Computed values

Within LAK on r²SCAN geometries, a Zn atom (bonded to 3 O and 1 H; to 4 O without the defect; 1.75 Å from the defect) at an O vacancy holding one H (charge +1; as H on metal; the missing O was bonded to 5 Zn; nearest metals Zn at 2.1 Å, Zn at 2.1 Å, Zn at 2.4 Å, Zn at 2.4 Å and Zn at 2.8 Å) in amorphous Ga-Zn oxide (Ga:Zn = 1:5) (remark: such values missed their lab check; a learned potential made the glass) is found to have a C_Q(⁶⁷Zn) of 17.0 MHz. Within LAK on r²SCAN geometries, a Zn atom (bonded to 5 O; 3.67 Å from the defect) at interstitial H (charge -1; as H on metal; nearest metals Zn at 1.6 Å, Zn at 1.9 Å, In at 2.2 Å, Zn at 3.0 Å and Zn at 3.1 Å) in indium zinc oxide (amorphous, 1 In per 3 Zn) (remark: such values missed their lab check; a learned potential made the glass; usually not the lowest form at this charge) is found to have a C_Q(⁶⁷Zn) of 10.8 MHz. Within LAK on r²SCAN geometries, a Zn atom (bonded to 5 O; 3.48 Å from the defect) at an O vacancy holding one H (charge -1; as H on metal; the missing O was bonded to 1 In, 2 Ga and 1 Zn; nearest metals Zn at 1.9 Å, Ga at 1.9 Å, In at 2.5 Å, Ga at 2.9 Å and Ga at 3.1 Å) in InGaZnO4 in the amorphous state (remark: such values missed their lab check; a learned potential made the glass; it may ionize in a larger cell; metals trap two of the electrons, and in HSE06 such forms are almost never as stable as charge +1; includes a lasting rearrangement of the glass) is found to have a C_Q(⁶⁷Zn) of 22.3 MHz. A Zn atom (bonded to 4 O; 2.66 Å from the defect) at interstitial H (charge -1; as a hydroxyl; nearest metals Zn at 2.5 Å, Zn at 2.6 Å, Zn at 2.7 Å, In at 2.9 Å and Zn at 3.2 Å) in indium zinc oxide (amorphous, 1 In per 1 Zn) was studied in HSE06 on r²SCAN geometries (remark: such values missed their lab check; a learned potential made the glass; it may ionize in a larger cell; metals trap two of the electrons, and in HSE06 such forms are almost never as stable as charge +1; the sign means little, as η is near 1), where its C_Q(⁶⁷Zn) equals 14.9 MHz. A Zn atom (bonded to 4 O; 2.72 Å from the defect) at interstitial H (charge -1; as H on metal; nearest metals Zn at 1.7 Å, Zn at 1.8 Å, Zn at 2.2 Å, Zn at 2.7 Å and Zn at 2.7 Å) in indium zinc oxide (amorphous, 1 In per 5 Zn) was studied in r²SCAN (remark: such values missed their lab check; a learned potential made the glass; usually not the lowest form at this charge), where its C_Q(⁶⁷Zn) equals 44.4 MHz and its asymmetry ηQ of the quadrupole coupling tensor equals 0.22. A Zn atom (bonded to 4 O; to 5 O without the defect; 2.11 Å from the defect) at an O vacancy with one H 2.5 Å away (charge -1; as H on metal; the missing O was bonded to 1 In and 3 Zn; the metals nearest to the vacant site are In at 1.6 Å, Zn at 1.8 Å, Zn at 1.8 Å, Zn at 2.1 Å and In at 3.4 Å) in indium zinc oxide (amorphous, 1 In per 2 Zn) was studied in HSE06 on r²SCAN geometries (remark: such values missed their lab check; a learned potential made the glass; it may ionize in a larger cell; metals trap two of the electrons, and in HSE06 such forms are almost never as stable as charge +1), where its C_Q(⁶⁷Zn) equals -9.8 MHz. Within r²SCAN, a Zn atom (bonded to 5 O; 3.47 Å from the defect) at an O vacancy holding one H (charge -1; as H on metal; the missing O was bonded to 1 Ga and 2 Zn; nearest metals Zn at 1.3 Å, Zn at 2.0 Å, Ga at 2.7 Å, Ga at 3.2 Å and Ga at 3.4 Å) in gallium zinc oxide (amorphous, 1 Ga per 2 Zn) (remark: such values missed their lab check; a learned potential made the glass; metals trap two of the electrons, and in HSE06 such forms are almost never as stable as charge +1) is found to have a C_Q(⁶⁷Zn) of -24.0 MHz and an asymmetry ηQ of the quadrupole coupling tensor of 0.69. A Zn atom (bonded to 4 O at 1.91 to 2.04 Å) in gallium zinc oxide (amorphous, 1 Ga per 1 Zn) (pristine, quenched model 8) was studied in r²SCAN (remark: such values missed their lab check; a learned potential made the glass), where its C_Q(⁶⁷Zn) equals 21.5 MHz and its asymmetry ηQ of the quadrupole coupling tensor equals 0.29. Within HSE06 on r²SCAN geometries, a Zn atom (bonded to 5 O; 2.60 Å from the defect) at an O vacancy holding one H (charge +1; as H on metal; the missing O was bonded to 3 Ga and 1 Zn; nearest metals Ga at 1.8 Å, Ga at 2.0 Å, Ga at 2.4 Å, Zn at 2.6 Å and Ga at 3.6 Å) in amorphous In-Ga-Zn oxide (In:Ga:Zn = 1:4:1) (remark: such values missed their lab check; a learned potential made the glass) is found to have a C_Q(⁶⁷Zn) of -32.0 MHz. Within HSE06 on r²SCAN geometries, a Zn atom (bonded to 4 O; 3.79 Å from the defect) at an O vacancy (charge +2; the missing O was bonded to 2 In and 2 Zn; nearest metals Zn at 2.3 Å, In at 2.3 Å, In at 2.4 Å, Zn at 2.9 Å and Zn at 3.2 Å) in non-crystalline In–Ga–Zn oxide with [In]:[Ga]:[Zn] = 1:1:2 (remark: such values missed their lab check; a learned potential made the glass; includes a lasting rearrangement of the glass) is found to have a C_Q(⁶⁷Zn) of -28.2 MHz. A Zn atom (neighbours O at 1.87, 1.92 and 1.93 Å; nearest metal Ga at 3.01 Å; 2.61 Å from the defect) at an O vacancy (charge +2; the missing O was bonded to 2 Ga and 1 Zn; nearest metals Zn at 2.6 Å, Zn at 3.0 Å, Ga at 3.1 Å, Ga at 3.2 Å and Ga at 3.6 Å) in gallium zinc oxide (amorphous, 2 Ga per 1 Zn) was studied in LAK on r²SCAN geometries (remark: such values missed their lab check; a learned potential made the glass), where its C_Q(⁶⁷Zn) equals 54.1 MHz and its asymmetry ηQ of the quadrupole coupling tensor equals 0.15. Within LAK on r²SCAN geometries, a Zn atom (neighbours O at 1.92, 2.00 and 2.45 Å; H at 1.61 Å; nearest metal Zn at 2.75 Å; 1.61 Å from the defect) at an O vacancy with one H 2.5 Å away (charge -1; as H on metal; the missing O was bonded to 1 Ga and 2 Zn; the metals nearest to the vacant site are Zn at 1.3 Å, Ga at 1.7 Å, Ga at 2.8 Å, Zn at 2.9 Å and Zn at 3.4 Å) in non-crystalline In–Ga–Zn oxide with [In]:[Ga]:[Zn] = 1:3:6 (remark: such values missed their lab check; a learned potential made the glass; metals trap two of the electrons, and in HSE06 such forms are almost never as stable as charge +1) is found to have a C_Q(⁶⁷Zn) of 34.6 MHz and an asymmetry ηQ of the quadrupole coupling tensor of 0.58. Within HSE06 on r²SCAN geometries, a Zn atom (bonded to 4 O; 3.37 Å from the defect) at interstitial H (charge -1; as H on metal; nearest metals Zn at 1.7 Å, In at 1.8 Å, Zn at 2.7 Å, Zn at 2.8 Å and Zn at 3.0 Å) in non-crystalline In–Ga–Zn oxide with [In]:[Ga]:[Zn] = 2:1:3 (remark: such values missed their lab check; a learned potential made the glass; usually not the lowest form at this charge; includes a lasting rearrangement of the glass; the sign means little, as η is near 1) is found to have a C_Q(⁶⁷Zn) of -25.3 MHz. A Zn atom (bonded to 5 O; 3.99 Å from the defect) at an O vacancy holding two H (charge +2; as one H on metal and a hydroxyl; the missing O was bonded to 1 In and 2 Ga; nearest metals Ga at 1.9 Å, Ga at 2.2 Å, In at 2.8 Å, In at 3.4 Å and In at 3.5 Å) in non-crystalline In–Ga–Zn oxide with [In]:[Ga]:[Zn] = 3:1:1 was studied in HSE06 on r²SCAN geometries (remark: such values missed their lab check; a learned potential made the glass), where its C_Q(⁶⁷Zn) equals -19.9 MHz. Within LAK on r²SCAN geometries, a Zn atom (with a share of the trapped electrons; neighbours O at 1.96, 2.07 and 2.07 Å; nearest metal Zn at 2.75 Å; 1.81 Å from the defect) at an O vacancy with one H 3.3 Å away (charge -1; as H on metal; the missing O was bonded to 2 In and 2 Zn; the metals nearest to the vacant site are In at 1.6 Å, Zn at 1.8 Å, Zn at 2.0 Å, Zn at 2.3 Å and Zn at 3.6 Å) in non-crystalline In–Ga–Zn oxide with [In]:[Ga]:[Zn] = 5:1:6 (remark: such values missed their lab check; a learned potential made the glass; it may ionize in a larger cell; metals trap two of the electrons, and in HSE06 such forms are almost never as stable as charge +1) is found to have a C_Q(⁶⁷Zn) of -15.9 MHz and an asymmetry ηQ of the quadrupole coupling tensor of 0.54. Within LAK on r²SCAN geometries, a Zn atom (bonded to 4 O; 3.33 Å from the defect) at interstitial H (charge -1; as a hydroxyl; nearest metals Zn at 2.4 Å, Zn at 2.5 Å, In at 2.7 Å, In at 3.0 Å and Zn at 3.1 Å) in non-crystalline In–Ga–Zn oxide with [In]:[Ga]:[Zn] = 5:1:3 (remark: such values missed their lab check; a learned potential made the glass; it may ionize in a larger cell; metals trap two of the electrons, and in HSE06 such forms are almost never as stable as charge +1; the sign means little, as η is near 1) is found to have a C_Q(⁶⁷Zn) of -22.3 MHz. Within LAK on r²SCAN geometries, a Zn atom (with a share of the trapped electrons; neighbours O at 2.03, 2.03 and 2.10 Å; nearest metal Ga at 2.49 Å; 1.74 Å from the defect) at an O vacancy holding one H (charge -1; as H on metal; the missing O was bonded to 1 Ga and 2 Zn; nearest metals Ga at 1.6 Å, Zn at 1.7 Å, Zn at 2.3 Å, Zn at 3.1 Å and Zn at 3.2 Å) in non-crystalline In–Ga–Zn oxide with [In]:[Ga]:[Zn] = 1:1:4 (remark: such values missed their lab check; a learned potential made the glass; metals trap two of the electrons, and in HSE06 such forms are almost never as stable as charge +1; the sign means little, as η is near 1) is found to have a C_Q(⁶⁷Zn) of -17.9 MHz and an asymmetry ηQ of the quadrupole coupling tensor of 0.93.